amorphous In-Ga-Zn oxide (In:Ga:Zn = 3:1:1), Zn atom (bonded to 5 O; 3.12 Å from the defect) at interstitial H (charge -1; as a hydroxyl; nearest metals In at 2.7 Å, In at 2.8 Å, In at 2.9 Å, In at 3.0 Å and Zn at 3.1 Å)
functional: LAK on r²SCAN geometries
remark: such values missed their lab check; a learned potential made the glass; metals trap two of the electrons, and in HSE06 such forms are almost never as stable as charge +1; includes a lasting rearrangement of the glass
quadrupole coupling C_Q of ⁶⁷Zn: 18.7 MHz

bare Cu(111), reaction [C2H3O2]* + HfCl4 → Cl* + [C2H3O2]HfCl3* at a full inhibitor layer of acetic acid (bound by AcOH → C2H3O2* + ½ H2; 6.7 per nm²), less one molecule per cell,, 1.48 nm² cell, gas at 10 Pa
functional: transition-state theory on rev-vdW-DF2//r²SCAN+rVV10
remark: not checked against measurements; a higher saddle may lie on the way; from a constrained structure, not a true saddle; with estimated vibrations
Arrhenius activation energy of the reaction from the adsorbed state (250 °C): 0.55 eV
log10 of the rate constant of the reaction from the adsorbed state in s⁻¹ (250 °C): 7.9
log10 of the reverse rate constant in s⁻¹ (250 °C): 10.8
log10 of the forward rate per site in s⁻¹, ignoring the reverse reaction (250 °C): 4.1